GaAlAs2 (space group P3m1) | GW (G₀W₀@PBE) | calculated smallest direct gap 1.518 eV
HfSn₂GeO₈ (space group Cmm2) | HSE06@PBE | calculated smallest direct gap 3.643 eV
Y₃Ga₂Al₃N₈ (space group P3m1) | HSE06@PBE | calculated smallest direct gap 2.919 eV
HfSiO₄ (space group I4̄m2), +1.5% equibiaxial strain in (001) | HSE06@PBE | calculated smallest direct gap 5.960 eV